Computed values

Crystal, Symmetry, Functional, Result, expt.
POBrCl4, Cm, HSE06, calculated least direct gap 3.97 eV, -
BI3, P63/m, HSE06+D3, calculated least direct gap 3.64 eV; density 4.47 g/cm³, density 3.96 g/cm³ (298 K)
IrSBr5, Cc, HSE06, calculated least direct gap 2.94 eV, -
K2LaIO6, P-31c, HSE06, calculated least direct gap 3.97 eV, -
Cs2TeAt6, Fm-3m, HSE06, calculated least direct gap 1.49 eV, -
lithium barium telluride (Li2BaTe2), I4/mmm, HSEsol, calculated least direct gap 1.89 eV; density 4.90 g/cm³; energy above competing phases 26 meV/atom, -
tin hypothiodiphosphate (Sn2P2S6), Cc, HSE06, calculated least direct gap 2.98 eV, -
Mg2Cu2AsP, P2_1/m, HSE06, calculated least direct gap 1.02 eV, -